{"formula": "MgLa2Ni4Ge3", "sg": "P-4m2, #115", "xc": "LDA", "N(E) within ~0.4 eV of EF [states/eV per atom]": 0.732}